{"compound": "α-Bi2SeO5", "method": "rVV10", "calculated band gap E_g [eV]": 2.66}
{"compound": "BiAlO3", "space_group": "P4mm", "method": "r²SCAN+D3(BJ)-ATM", "V/N [Å³/atom]": 11.7}